First-principles data

Crystal; Symmetry; Method; Remark; Result
trigonal FeMnNi; P3m1; SCAN; -; "density of states within about 0.2 eV of the Fermi energy 1.192 states/eV per atom; average Fermi velocity 2.920 10⁵ m/s"
trigonal Ge2Ga2Te5; P-3m1; LDA; doubtful: it includes the strain energy of another functional's geometry; formation energy from the elements -0.13 eV/atom